Q: What does r2SCAN meta-GGA give for LaAcAl₆ in #187?
A: The formation energy is -0.44 eV/atom.

Q: What does r2SCAN+rVV10 give for BaIr2P2 in I4/mmm?
A: The formation energy is -0.97 eV/atom.